Task: estimate the HSE06 result for cubic Mn₄Rh₄Ir₃RuSi₄ [P4̄3m, No. 215] (remark: doubtful: it includes the strain energy of another functional's geometry).
Answer: formation energy -0.8 eV per atom

Task: estimate the r2SCAN+D3(BJ)-ATM result for cubic Na₃AsS₄ (sodium thioarsenate) [I4̄3m, No. 217].
Answer: formation energy -1.0 eV per atom

Q: What does rMS-RPBEl give for tetragonal AgAl₂Se₄ [P4̄2m, No. 111]?
A: The formation energy is -0.6 eV per atom.

Q: What does PET-OMat-S (machine-learned potential) give for rhombohedral Pb₃Sn₂S₂Te₃ [R3m, No. 160]?
A: The formation energy is -0.4 eV per atom.

Q: What does PET-OMat-S (machine-learned potential) give for ZrTa3Si3Ge [Pm]?
A: The formation energy is -0.5 eV per atom.

Task: estimate the PBEsol result for hexagonal Mn₃Se₄ [P6₃/m, No. 176] (ferromagnetic).
Answer: formation energy -0.4 eV per atom

Task: estimate the MS-B86bl result for CoNi2Cd [P4/mmm].
Answer: formation energy 0.1 eV per atom

Task: estimate the MACE-MPA-0+D3(BJ) (machine-learned potential) result for triclinic As₄SeO₇ [P1̄, No. 2].
Answer: formation energy -1.1 eV per atom

Task: estimate the SCAN result for cubic Zr₂Pt₆B [Fm3̄m, No. 225] (remark: doubtful: it includes the strain energy of another functional's geometry).
Answer: formation energy -0.9 eV per atom

Q: What does N12 give for Ba2SrCaTe4 [P2/m]?
A: The formation energy is -1.5 eV per atom.

Task: estimate the BEEF-vdW result for CaNi2Sb2 [I4/mmm].
Answer: formation energy -0.5 eV per atom

Q: What does PBEsol give for hexagonal ZrScP₄ [P6/mmm, No. 191]?
A: The formation energy is -0.5 eV per atom.

Task: estimate the LAK result for Pb2IrO4 [I4/mmm] (remark: doubtful: it includes the strain energy of another functional's geometry).
Answer: formation energy -1.1 eV per atom

Q: What does mBEEF give for orthorhombic FeCoSe₃ [Cmc2₁, No. 36] (remark: doubtful: it includes the strain energy of another functional's geometry)?
A: The formation energy is -0.2 eV per atom.

Q: What does vdW-DF-C09 give for trigonal W₂Nb₂CN [P3m1, No. 156] (remark: doubtful: it includes the strain energy of another functional's geometry)?
A: The formation energy is -0.5 eV per atom.

Task: estimate the OFR2 result for cubic Co₇Sn [Fm3̄m, No. 225] (remark: doubtful: it includes the strain energy of another functional's geometry).
Answer: formation energy 0.1 eV per atom

Q: What does LDA give for triclinic C₄H₄GaI₃N₂ [P1̄, No. 2] (remark: doubtful: it includes the strain energy of another functional's geometry)?
A: The formation energy is -0.3 eV per atom.

Q: What does MACE-MPA-0 (machine-learned potential) give for tetragonal V₅CoPb₂ [P4̄m2, No. 115]?
A: The formation energy is 0.3 eV per atom.

Task: estimate the RPA@r2SCAN result for cubic Sc₂RuCu [Fm3̄m, No. 225].
Answer: formation energy -0.5 eV per atom

Task: estimate the vdW-DF2 result for trigonal HgMnTe₂ [P3m1, No. 156] (remark: not the ground state).
Answer: formation energy 0.0 eV per atom

Q: What does PBEsol give for rhombohedral CsAlCl₂Br₂ [R3m, No. 160]?
A: The formation energy is -1.3 eV per atom.

Q: What does HSE06 give for ZrTlAl2 [P4/mmm]?
A: The formation energy is -0.2 eV per atom.

Task: estimate the r2SCAN result for tetragonal EuAgGa₃ [I4mm, No. 107] (remark: not the ground state).
Answer: formation energy -0.5 eV per atom

Task: estimate the AM05 result for orthorhombic BaCaAl₄Se₄Te₄ [C222, No. 21] (remark: doubtful: it includes the strain energy of another functional's geometry).
Answer: formation energy -1.0 eV per atom

Q: What does vdW-DF3-opt2 give for tetragonal Na₂InAlTe₄ [I4̄, No. 82]?
A: The formation energy is -0.6 eV per atom.

Task: estimate the PBEsol result for tetragonal Mn₂Cu₃Al [P4mm, No. 99].
Answer: formation energy 0.1 eV per atom

Task: estimate the PET-MAD-S 1.6 (machine-learned potential) result for tetragonal CuSiP₂ [I4̄2d, No. 122].
Answer: formation energy -0.2 eV per atom

Task: estimate the r2SCAN result for IrCo3Ni [Imm2].
Answer: formation energy 0.0 eV per atom

Q: What does PBEsol give for MgTiCl6 [P3]?
A: The formation energy is -1.6 eV per atom.

Q: What does HSE06 give for tetragonal Sc₅Ta₄S [I4/mmm, No. 139]?
A: The formation energy is -0.4 eV per atom.

Q: What does PBEsol give for orthorhombic Ba₂GaBi₂ [Cmc2₁, No. 36]?
A: The formation energy is -0.7 eV per atom.

Task: estimate the r2SCAN+rVV10 result for monoclinic SbAlBr₆ [C2/m, No. 12] (remark: doubtful: it includes the strain energy of another functional's geometry).
Answer: formation energy -1.2 eV per atom